Calculated properties

compound, space group, observed, method, result
Ca4Cu3Am2O8Cl4, I4/mmm, -, r2SCAN+U+rVV10, mean net atomic charge of Ca from Bader analysis 1.59 e; mean net atomic charge of Cu from Bader analysis 1.04 e; mean net atomic charge of Am from Bader analysis 2.09 e; mean net atomic charge of O from Bader analysis -1.30 e; mean net atomic charge of Cl from Bader analysis -0.81 e
AcLa₃Cs₄Te₈, R3̄m, -, r2SCAN+rVV10, NN La–Te separation 3.25 Å; NN Ac–Te separation 3.32 Å; NN Cs–Te separation 3.78 Å
SnRuHf, P6̄2m, -, r²SCAN, main component Vzz of the EFG tensor at Hf 11.4 ×10²¹ V/m²; ηQ(Hf) 0.47; magnitude of the Hf quadrupole coupling constant 926 MHz; highest ν_NQR(Hf) 194 MHz; main component Vzz of the EFG tensor at Sn 16.5 ×10²¹ V/m²; ηQ(Sn) 0.08
vivianite-type Co₃(PO₄)₂·8H₂O, -, "refractive index = 1.6 (at 589 nm, middle principal value)", r2SCAN+U+rVV10 shifted to the HSE06 gap, n(589 nm) at 18° from the a axis 1.63; refractive index along the b axis at 589 nm 1.63; n at 589 nm along the indicatrix axis 33° from the crystallographic c axis 1.66